ZnInAlO4 in Cmcm | HSE06 | theoretical smallest direct gap 3.51 eV